Computed values

We ran transition-state theory on ωB97M-V//r2SCAN+rVV10 on methanesulfonic acid adsorbed on methylated amorphous SiO2 with 2.8 Si-CH3/nm² and 1.4 OH/nm² (model of SiOCH) (cell footprint 1.45 nm², gas pressure set to 10 Pa) (remark: not checked against measurements; one patch of a glass that a learned potential made; the slab may have a lower form) and found that its log10 of the equilibrium site occupancy (fraction of sites) by the intact molecule at 250 °C, neglecting reactions is -4.7.
We ran HSE06 ΔSCF on r2SCAN+rVV10 geometries on a surface Hf atom (bonded to 6 O, and to Ru of the adsorbate; 1.9 Å below the adsorbate-free surface's top heavy atom) beside the adsorbed product of the step O-H* + RuCp2 → O-Ru(C5H5)* + CpH on hydroxylated monoclinic HfO2 (-111) facet with 2.3 terminal OH and 2.3 μ-OH groups per nm² (adsorption density 0.76 nm⁻²) (remark: its lab check passed, but had no case like this; its calibration, in a metal, may not carry over; the product may have lower forms; less sure for a transition metal in a compound) and found that its hafnium 4f7/2 ionisation energy referred to the adsorbate-free surface's vacuum level after calibration against a single measured line is 21.02 eV.
We ran HSE06 on r2SCAN geometries on an O atom (bonded to 4 In at 2.05 to 2.27 Å) in underdense amorphous InGaZnO4 of density 5.53 g/cm³ (pristine, quenched model 5) (remark: such values missed their lab check; a learned potential made the glass) and found that its ¹⁷O NMR quadrupolar coupling parameter C_Q is 1.75 MHz.
We ran r2SCAN+rVV10 on a loss peak (mostly the Sn-H stretch of SnH bonded to three Si) in the infrared difference spectrum (after less before, reacting groups only, field normal to the surface, 20 cm-1 line width) of the step Cl* + H* → HCl(g) (at neighbouring atoms of two dimers in one row (Si-Cl and Sn-H)) on otherwise unpassivated Si(001)-2×1 surface (supercell cross-section 2.4 nm²) (remark: the product may have lower forms) and found that its harm. freq. is 1865 cm-1.
We ran rev-vdW-DF2 on AlH3(N(CH3)3)* → AlH2(N(CH3)3)* + H* on Ru(0001) (remark: it probably has a faster way to split) and found that its Al–H distance in the transition state, breaking bond is 2.52 Å, its magnitude of the imaginary vibrational wavenumber at the saddle point, slab kept rigid is 435 cm-1, its Bader charge on the adsorbate in the transition state (net) is 0.90 e and its zero-point energy contribution to the forward activation barrier is -0.07 eV.
We ran rev-vdW-DF2//r2SCAN+rVV10 on the reaction Zr(NMe2)4 → C8H23N4Zr* + H* (by C-H scission; Zr(NMe2)4 = tetrakis(dimethylamido)zirconium) on bare Mo(110) (1.12 nm² cell) (remark: not checked against measurements) and found that its reaction energy with the products still adsorbed and the surface annealed, referenced to the separated reactants is -4.19 eV.